According to GGA-PBEsol, the (100) facet of NbP2 (niobium diphosphide) (C2/m) (3.9 Å thick film) has a specific surface energy of 2.3 J/m2.